Crystal, Space group, Theory, Bulk modulus B0 [GPa]
In2MgN2, R-3m, r²SCAN+rVV10, 118
Ir3Rh2Fe3, P4/mmm, r2SCAN, 256